Calculated properties

| compound | symmetry | system | theory | remark | result |
|---|---|---|---|---|---|
| BiSbTe3 | Cm | - | DFT-LDA | doubtful: it includes the strain energy of another functional's geometry | energy relative to the C2/m order with 56% unlike pairs 1.205 meV/atom |
| TiZr4HfN6 | Cm | - | DFT (r2SCAN) | - | volume 11.6 Å³/atom |
| Ru4N | Pm-3m | on the lattice of Fe4N | DFT (PBEsol) | without LO-TO splitting | highest zone-center phonon 776 cm-1 |
| FePtPd6 | P4/mmm | - | EAM (force field) | - | volume 14.3 Å³/atom |